Calculated properties

Compound & Space group & Case & Theory & Remark & Result \\
\hline
interstitial Ni in amorphous As2Se3 & - & charge q = 0, average of all cells & DFT-r2SCAN & a learned potential made the glass; the guest binds to a flaw of the glass in some cells & Bader charge of Ni in the initial state of the migration 0.25 e; total magnetization at the starting point of the migration path 0.0 μ_B; first-neighbor distance of Ni at the starting point of the migration path 2.26 angstrom; distortion energy of the amorphous matrix in the initial state of migration 1.01 eV \\
niobium nitride & P-6m2 & interstitial nickel diffusion & DFT-r2SCAN & - & QTAIM charge of Ni in the ground-state configuration -0.24 e; magnetic moment of Ni in the lowest-energy state 0.25 μ_B; relaxation volume in the lowest-energy state 13.5 Å3; nearest nickel-nitrogen separation in the lowest-energy state 1.85 angstrom; nearest nickel-niobium separation in the lowest-energy state 2.35 angstrom \\